Computed values

amorphous B57C25N18 at 1.877 g/cm³ | r2SCAN+rVV10 (remark: a learned potential made the glass; this method failed its lab check; its conductivities tend to be low) | thermal conductivity at 100 K from Allen-Feldman theory: 0.385 W/(m·K) | thermal conductivity at 150 K from Allen-Feldman theory: 0.657 W/(m·K) | thermal conductivity at 200 K from Allen-Feldman theory: 0.914 W/(m·K) | thermal conductivity at 250 K from Allen-Feldman theory: 1.14 W/(m·K) | thermal conductivity at 400 K from Allen-Feldman theory: 1.59 W/(m·K) | thermal conductivity at 500 K from Allen-Feldman theory: 1.76 W/(m·K)
55.4ZrO2·31.6HfO2·13Ta2O5 glass | r2SCAN+rVV10 (remark: a learned potential made the glass; this method failed its lab check; its conductivities tend to be low) | thermal conductivity at 100 K from Allen-Feldman theory: 0.406 W/(m·K) | thermal conductivity at 150 K from Allen-Feldman theory: 0.578 W/(m·K) | thermal conductivity at 200 K from Allen-Feldman theory: 0.707 W/(m·K) | thermal conductivity at 250 K from Allen-Feldman theory: 0.801 W/(m·K) | thermal conductivity at 400 K from Allen-Feldman theory: 0.954 W/(m·K) | thermal conductivity at 500 K from Allen-Feldman theory: 1.00 W/(m·K)
amorphous La61Hf39 oxide | r2SCAN+rVV10 (remark: a learned potential made the glass; this method failed its lab check; its conductivities tend to be low) | thermal conductivity at 100 K from Allen-Feldman theory: 0.416 W/(m·K) | thermal conductivity at 150 K from Allen-Feldman theory: 0.549 W/(m·K) | thermal conductivity at 200 K from Allen-Feldman theory: 0.639 W/(m·K) | thermal conductivity at 250 K from Allen-Feldman theory: 0.700 W/(m·K) | thermal conductivity at 400 K from Allen-Feldman theory: 0.789 W/(m·K) | thermal conductivity at 500 K from Allen-Feldman theory: 0.814 W/(m·K)
80Al2O3·20Li2O glass | r2SCAN+rVV10 (remark: a learned potential made the glass; this method failed its lab check; its conductivities tend to be low) | thermal conductivity at 600 K from Allen-Feldman theory: 1.80 W/(m·K)